When GaSb (space group F4̄3m, #216) (under a constant hydrostatic pressure of 8 GPa, in tension along [111], other stresses relaxed, stress and strain counted from the hydrostatic state) is calculated with RPBE, the true tensile stress (at 15% tensile strain) is 13.0 GPa, the true tensile stress (at 17.5% tensile strain) is 13.8 GPa, the true tensile stress (at 20% tensile strain) is 13.9 GPa and the true tensile stress (at 22.5% tensile strain) is 13.6 GPa. When CdTe (space group F4̄3m, #216) (in uniaxial strain normal to (100), lateral lattice held) is calculated with GGA-PBEsol, the true tensile stress (at 18% tensile strain) is 7.41 GPa, the true tensile stress (at 21% tensile strain) is 8.25 GPa and the true tensile stress (at 24% tensile strain) is 8.98 GPa. We ran GGA-PBEsol on ZnSe (space group F4̄3m, #216) (in tension along [111], other stresses relaxed) and found that its true tensile stress (at 1% tensile strain) is 0.98 GPa, its true tensile stress (at 2.5% tensile strain) is 2.46 GPa, its true tensile stress (at 5% tensile strain) is 4.84 GPa, its true tensile stress (at 7.5% tensile strain) is 7.04 GPa, its true tensile stress (at 10% tensile strain) is 8.92 GPa and its true tensile stress (at 12.5% tensile strain) is 10.2 GPa. We ran GGA-PBEsol on IrSi (space group Pnma) (MnP-type structure, axes b < a < c, in tension along [001], other stresses relaxed) and found that its true tensile stress (at 15% tensile strain) is 24.2 GPa, its true tensile stress (at 16.2% tensile strain) is 24.5 GPa and its true tensile stress (at 16.9% tensile strain) is 24.2 GPa. We ran r²SCAN on an ordered alloy with In on 1 of 16 Mo sites in Mo (space group Im-3m) (neutral Mo15In cell of symmetry Pm-3m, in tension along [100], other stresses relaxed) and found that its true tensile stress (at 1% tensile strain) is 3.22 GPa, its true tensile stress (at 2.5% tensile strain) is 7.69 GPa, its true tensile stress (at 5% tensile strain) is 14.1 GPa, its true tensile stress (at 7.5% tensile strain) is 19.2 GPa, its true tensile stress (at 10% tensile strain) is 22.8 GPa and its true tensile stress (at 11.2% tensile strain) is 23.5 GPa. We ran GGA-PBEsol on Co (space group Fm3̄m, #225) (in tension along [111], other stresses relaxed) (remark: past the first instability in PBEsol) and found that its true tensile stress (at 27.5% tensile strain) is 41.0 GPa, its true tensile stress (at 30% tensile strain) is 40.6 GPa and its true tensile stress (at 32.5% tensile strain) is 40.0 GPa. We ran r²SCAN on an ordered alloy with S on 1 of 16 Ge sites in Ge (space group Fd3̄m, #227) (neutral Ge15S cell of symmetry R3m, in tension along [111], other stresses relaxed) and found that its true tensile stress (at 1% tensile strain) is 0.98 GPa, its true tensile stress (at 2.5% tensile strain) is 2.17 GPa, its true tensile stress (at 5% tensile strain) is 4.14 GPa, its true tensile stress (at 7.5% tensile strain) is 6.02 GPa, its true tensile stress (at 10% tensile strain) is 7.66 GPa and its true tensile stress (at 12.5% tensile strain) is 9.02 GPa. We ran RPBE on W₅Si₃ (space group I4/mcm, #140) (W5Si3-type structure, in tension along [110], other stresses relaxed) (remark: past the first instability in r2SCAN) and found that its true tensile stress (at 12.5% tensile strain) is 24.2 GPa, its true tensile stress (at 15% tensile strain) is 24.7 GPa, its true tensile stress (at 17.5% tensile strain) is 24.7 GPa and its true tensile stress (at 20% tensile strain) is 23.8 GPa. When SiO2 (space group P41212) (α-cristobalite structure, in tension along [001], other stresses relaxed) is calculated with r²SCAN (remark: past the peak, where the crystal may have given way; past the first instability in r2SCAN), the true tensile stress (at 52.5% tensile strain) is 58.0 GPa. We ran GGA-PBEsol on an ordered alloy with P on 1 of 16 W sites in W (space group Im-3m) (neutral W15P cell of symmetry Pm-3m, in tension along [100], other stresses relaxed) and found that its true tensile stress (at 15% tensile strain) is 23.4 GPa. When an ordered alloy with Li on 1 of 16 Ru sites in Ru (space group P6₃/mmc, #194) (neutral Ru15Li cell of symmetry P-6m2, in tension along [0001], other stresses relaxed) is calculated with GGA-PBEsol, the true tensile stress (at 1% tensile strain) is 4.96 GPa, the true tensile stress (at 2.5% tensile strain) is 11.8 GPa, the true tensile stress (at 5% tensile strain) is 21.5 GPa, the true tensile stress (at 7.5% tensile strain) is 28.5 GPa, the true tensile stress (at 10% tensile strain) is 31.8 GPa and the true tensile stress (at 12.5% tensile strain) is 33.4 GPa. When ZrN (space group Fm3̄m, #225) (under a constant hydrostatic tension of 2 GPa, in tension along [100], other stresses relaxed, stress and strain counted from the hydrostatic state) is calculated with r²SCAN, the true tensile stress (at 1% tensile strain) is 4.52 GPa, the true tensile stress (at 2.5% tensile strain) is 10.5 GPa, the true tensile stress (at 5% tensile strain) is 18.4 GPa and the true tensile stress (at 7.5% tensile strain) is 23.9 GPa. We ran r²SCAN on RuSi (space group Pm3̄m, #221) (in uniaxial strain normal to (110), lateral lattice held) and found that its true tensile stress (at 1.2% tensile strain) is 4.76 GPa, its true tensile stress (at 3% tensile strain) is 11.2 GPa and its true tensile stress (at 6% tensile strain) is 20.2 GPa. When NiGe (space group Pnma, #62) (MnP-type structure, axes b < a < c, in tension along [010], other stresses relaxed) is calculated with GGA-PBEsol, the true tensile stress (at 15% tensile strain) is 13.4 GPa, the true tensile stress (at 15.9% tensile strain) is 13.6 GPa, the true tensile stress (at 16.2% tensile strain) is 13.5 GPa, the true tensile stress (at 16.9% tensile strain) is 13.2 GPa and the true tensile stress (at 17.5% tensile strain) is 12.2 GPa. We ran RPBE on Al₃Sc (space group Pm3̄m, #221) (L12 structure, in tension along [210], other stresses relaxed) and found that its true tensile stress (at 15% tensile strain) is 9.74 GPa, its true tensile stress (at 17.5% tensile strain) is 10.0 GPa, its true tensile stress (at 18.8% tensile strain) is 9.94 GPa and its true tensile stress (at 20% tensile strain) is 9.24 GPa. We ran r²SCAN on an ordered alloy with Ga on 1 of 16 Cu sites in Cu (space group Fm3̄m, #225) (neutral Cu15Ga cell of symmetry Im-3m, in tension along [110], other stresses relaxed) and found that its true tensile stress (at 1% tensile strain) is 1.39 GPa, its true tensile stress (at 2.5% tensile strain) is 2.97 GPa, its true tensile stress (at 5% tensile strain) is 4.60 GPa, its true tensile stress (at 6.2% tensile strain) is 4.92 GPa, its true tensile stress (at 6.9% tensile strain) is 4.96 GPa and its true tensile stress (at 7.5% tensile strain) is 4.93 GPa. We ran GGA-PBEsol on BaZrO₃ (space group Pm3̄m, #221) (cubic perovskite structure, in tension along [111], other stresses relaxed) (remark: past the first instability in r2SCAN) and found that its true tensile stress (at 22.5% tensile strain) is 36.2 GPa, its true tensile stress (at 25% tensile strain) is 38.9 GPa, its true tensile stress (at 27.5% tensile strain) is 41.5 GPa, its true tensile stress (at 30% tensile strain) is 43.8 GPa, its true tensile stress (at 32.5% tensile strain) is 45.9 GPa and its true tensile stress (at 35% tensile strain) is 47.8 GPa. When Pd (space group Fm3̄m, #225) (in tension along [111], other stresses relaxed) is calculated with RPBE, the true tensile stress (at 1% tensile strain) is 1.44 GPa, the true tensile stress (at 2.5% tensile strain) is 3.54 GPa, the true tensile stress (at 5% tensile strain) is 6.82 GPa and the true tensile stress (at 7.5% tensile strain) is 9.84 GPa. We ran r²SCAN on ZnO (space group P6₃mc, #186) (wurtzite structure, in tension along [10-11], other stresses relaxed) and found that its true tensile stress (at 15% tensile strain) is 18.8 GPa, its true tensile stress (at 17.5% tensile strain) is 21.4 GPa, its true tensile stress (at 18.8% tensile strain) is 22.1 GPa, its true tensile stress (at 20% tensile strain) is 22.6 GPa and its true tensile stress (at 20.6% tensile strain) is 22.3 GPa. We ran GGA-PBEsol on Ni₃Al (space group Pm3̄m, #221) (L12 structure, in tension along [110], other stresses relaxed) and found that its true tensile stress (at 1% tensile strain) is 2.48 GPa, its true tensile stress (at 2.5% tensile strain) is 5.52 GPa, its true tensile stress (at 5% tensile strain) is 8.76 GPa, its true tensile stress (at 6.2% tensile strain) is 9.52 GPa, its true tensile stress (at 7.5% tensile strain) is 9.82 GPa and its true tensile stress (at 10% tensile strain) is 9.45 GPa. When TiAl (space group P4/mmm, #123) (L10 structure, in tension along [110], other stresses relaxed) is calculated with RPBE (remark: past the first instability in r2SCAN), the true tensile stress (at 7.5% tensile strain) is 7.69 GPa, the true tensile stress (at 10% tensile strain) is 8.88 GPa, the true tensile stress (at 12.5% tensile strain) is 9.59 GPa, the true tensile stress (at 13.8% tensile strain) is 9.68 GPa, the true tensile stress (at 15% tensile strain) is 9.59 GPa and the true tensile stress (at 15.6% tensile strain) is 9.44 GPa. When V2AlC (space group P63/mmc) (MAX-phase structure, in tension along [2-1-10], other stresses relaxed) is calculated with RPBE (remark: past the first instability in r2SCAN), the true tensile stress (at 20% tensile strain) is 29.6 GPa, the true tensile stress (at 22.5% tensile strain) is 30.7 GPa, the true tensile stress (at 24.1% tensile strain) is 30.8 GPa, the true tensile stress (at 25% tensile strain) is 30.8 GPa, the true tensile stress (at 26.2% tensile strain) is 30.4 GPa and the true tensile stress (at 27.5% tensile strain) is 29.1 GPa. We ran r²SCAN on an ordered alloy with Bi on 1 of 8 N sites in AlN (space group P6₃mc, #186) (wurtzite structure, neutral Al8N7Bi cell of symmetry P3m1, in tension along [0001], other stresses relaxed) and found that its true tensile stress (at 10% tensile strain) is 20.8 GPa. When VN (space group Fm3̄m, #225) (in tension along [111], other stresses relaxed) is calculated with RPBE (remark: in r2SCAN the structure is unstable, or nearly so, even before it's strained), the true tensile stress (at 15% tensile strain) is 37.8 GPa, the true tensile stress (at 17.5% tensile strain) is 44.9 GPa, the true tensile stress (at 20% tensile strain) is 52.3 GPa, the true tensile stress (at 22.5% tensile strain) is 59.6 GPa, the true tensile stress (at 25% tensile strain) is 66.3 GPa and the true tensile stress (at 27.5% tensile strain) is 72.3 GPa. When SiC (space group F4̄3m, #216) (in uniaxial strain normal to (111), lateral lattice held) is calculated with GGA-PBEsol, the true tensile stress (at 1.2% tensile strain) is 6.39 GPa, the true tensile stress (at 3% tensile strain) is 15.3 GPa, the true tensile stress (at 6% tensile strain) is 28.0 GPa, the true tensile stress (at 9% tensile strain) is 38.0 GPa, the true tensile stress (at 12% tensile strain) is 44.7 GPa and the true tensile stress (at 15% tensile strain) is 47.4 GPa. We ran GGA-PBEsol on NbAl₃ (space group I4/mmm, #139) (D022 structure, under a constant hydrostatic pressure of 4 GPa, in tension along [100], other stresses relaxed, stress and strain counted from the hydrostatic state) and found that its true tensile stress (at 1% tensile strain) is 2.27 GPa, its true tensile stress (at 2.5% tensile strain) is 5.61 GPa, its true tensile stress (at 5% tensile strain) is 10.9 GPa, its true tensile stress (at 7.5% tensile strain) is 15.8 GPa, its true tensile stress (at 10% tensile strain) is 19.9 GPa and its true tensile stress (at 12.5% tensile strain) is 22.9 GPa. We ran RPBE on Ti₅Si₃ (space group P6₃/mcm, #193) (Mn5Si3-type structure, in tension along [0001], other stresses relaxed) (remark: past the first instability in r2SCAN) and found that its true tensile stress (at 25% tensile strain) is 22.5 GPa and its true tensile stress (at 27.5% tensile strain) is 21.6 GPa.